DFT results

| Formula | Space group | Case | Theory | Total energy per atom referenced to zero strain [meV/atom] | Mean in-plane stress σ∥ (positive = tensile) [GPa] |
|---|---|---|---|---|---|
| Ge2OF2 | No. 12 | -1.5% equibiaxial strain in (001), other strain components zero | rev-vdW-DF2 | 1.681 | -0.614 |